Computed values

compound  symmetry  system  functional  electron affinity [eV]
Li<sub>4</sub>BaP<sub>2</sub>  I4<sub>1</sub>/amd  (110) surface plane, 6.6 Å slab  vdW-DF-cx  1.8
In2AlAs2Sb  Imm2  (010) surface, 4.3 Å film  DFT (PBE)  3.5
Bi<sub>3</sub>SbTe<sub>6</sub>  -  two-dimensional (2D) nanosheet  DFT (PBE)  4.5
SnO2  -  (100) film, about 7 Å thick, with S for the outermost O  DFT (PBE)  5.8